Formula, System, Theory, Remark, Change in adsorption energy from the clean surface (positive if weaker) [eV]
CH₂OH* on Ir(111) at an acac precoverage of 1.9 nm⁻², "1.61 nm² cell, acac: acetylacetonate", rev-vdW-DF2, this method missed its lab check on clean surfaces; the clean surface's cell may differ in width, -0.03
CH₃CHOH* on hfac-precovered Ru(0001) (1.3 hfac/nm²), "1.59 nm² cell, hfac: hexafluoroacetylacetonate", r2SCAN+rVV10//rev-vdW-DF2, the same calculation in rev-vdW-DF2 missed its lab check on clean surfaces; the clean surface's cell may differ in width, -0.19
SiHCl₂ adsorbed on Co/Si-terminated CoSi(100) precovered with 3.2 Me-amd per nm², "1.56 nm² cell, Me-amd: N,N'-dimethylacetamidinate", RPBE//rev-vdW-DF2, the same calculation in rev-vdW-DF2 missed its lab check on clean surfaces; the layer has a lower arrangement that the search missed; the clean surface's cell may differ in width, 1.65
Cu(dmap)2 adsorbed on Al-terminated θ-CuAl2(001) precovered with 1.6 dmap per nm², "1.83 nm² cell, dmap: 1-dimethylamino-2-propoxide", rev-vdW-DF2, "this method missed its lab check on clean surfaces; the layer rearranges into a higher form than its reference, and a lower one may exist; a bond is so stretched that an adsorbate may be little more than its pieces; the clean surface was searched harder than the layer; it binds differently on the clean surface", 1.45
SiH3CH3 adsorbed on Si-terminated NbSi2(10-12) precovered with 16.3 F per nm², 1.53 nm² cell, RPBE//rev-vdW-DF2, the same calculation in rev-vdW-DF2 missed its lab check on clean surfaces; the surface itself rearranges; it may split as it lands; the layer has a lower arrangement that the search missed; may include a further rebuilding of the surface; it binds differently on the clean surface, 0.29
CH3CH2I adsorbed on Mo(110) precovered with 1.1 PhMe per nm², 1.75 nm² cell, r2SCAN+rVV10//rev-vdW-DF2, the same calculation in rev-vdW-DF2 missed its lab check on clean surfaces; the clean surface's cell may differ in width, 0.12
HI adsorbed on Si-terminated Mo3Si(110) precovered with 6.7 I per nm², 1.35 nm² cell, r2SCAN+rVV10//rev-vdW-DF2, the same calculation in rev-vdW-DF2 missed its lab check on clean surfaces; an adsorbed state may be short-lived; it binds differently on the clean surface, 0.26
RhCl(CO)₂ on H-precovered Rh(211) (11.2 H/nm²), 1.07 nm² cell, RPBE//rev-vdW-DF2, the same calculation in rev-vdW-DF2 missed its lab check on clean surfaces; an adsorbed state may be short-lived; it may split as it lands, 0.67
MoOCl₄ on silicon-terminated tetragonal MoSi₂(112) with a pre-existing N(CH₃)₂ coverage of 3.2 per nm², 1.24 nm² cell, optB88-vdW//rev-vdW-DF2, the same calculation in rev-vdW-DF2 missed its lab check on clean surfaces; the surface itself rearranges; it may split as it lands, 0.19
"CO-precovered (11.2 nm⁻²), Al-terminated RuAl(100) with adsorbed CO₂", 1.07 nm² cell, RPBE//rev-vdW-DF2, the same calculation in rev-vdW-DF2 missed its lab check on clean surfaces; an adsorbed state may be short-lived; it binds differently on the clean surface, 0.93
WOCl₄ on silicon-terminated tetragonal WSi₂(112) with a pre-existing CH₃ coverage of 4.8 per nm², 1.24 nm² cell, RPBE//rev-vdW-DF2, "the same calculation in rev-vdW-DF2 missed its lab check on clean surfaces; includes a transfer of charge that depends on the cell, and is probably overstated; an adsorbed state may be short-lived; it binds differently on the clean surface", 0.79
Al(N(CH3)2)3 adsorbed on Al/Ni-terminated NiAl(110) precovered with 8.5 CO per nm², 1.64 nm² cell, rev-vdW-DF2, this method missed its lab check on clean surfaces; it binds differently on the clean surface, 1.91
Al(CH3CH(CH2)CH3)3 adsorbed on Al/Sc-terminated Al3Sc(111) precovered with 6.9 Cl per nm², 2.03 nm² cell, optB88-vdW//rev-vdW-DF2, the same calculation in rev-vdW-DF2 missed its lab check on clean surfaces; it binds differently on the clean surface, 0.48
SiH2 adsorbed on Si-terminated IrSi(011) (axes b < a < c) precovered with 15.3 Si per nm², 1.57 nm² cell, rev-vdW-DF2, this method missed its lab check on clean surfaces; the surface itself rearranges; an adsorbed state may be short-lived; the layer is metastable, 0.56
"CH₃-precovered (7.9 nm⁻²), Si-terminated TaSi₂(101̄2) with adsorbed SiH₃SiH₂", 1.53 nm² cell, r2SCAN+rVV10//rev-vdW-DF2, "the same calculation in rev-vdW-DF2 missed its lab check on clean surfaces; the surface itself rearranges; the layer rearranges into a higher form than its reference, and a lower one may exist; an adsorbed state may be short-lived; the layer has a lower arrangement that the search missed; the clean surface was searched harder than the layer", 0.79
NiCp(NO) adsorbed on Si-terminated NiSi2(111) precovered with 5.2 I per nm², 1.15 nm² cell, optB88-vdW//rev-vdW-DF2, the same calculation in rev-vdW-DF2 missed its lab check on clean surfaces; an adsorbed state may be short-lived; it binds differently on the clean surface, 0.89